DFT results

## zirconium telluride Zr5Te (Cmmm), at a pressure of 8 GPa
HISS results
remark: without LO-TO splitting
maximum zone-center phonon frequency (no LO-TO splitting): 220 cm⁻¹

## AgCuIn2S2Te2 (C2)
r2SCAN meta-GGA results
remark: without LO-TO splitting
maximum zone-center phonon frequency (no LO-TO splitting): 284 cm⁻¹

## lanthanum nickel zinc germanide LaNiZnGe2 (I-4m2)
DFT (PBEsol) results
remark: without LO-TO splitting
maximum zone-center phonon frequency (no LO-TO splitting): 242 cm⁻¹

## CsRbPdH2 (R3m)
DFT (PBEsol) results
remark: without LO-TO splitting
maximum zone-center phonon frequency (no LO-TO splitting): 1755 cm⁻¹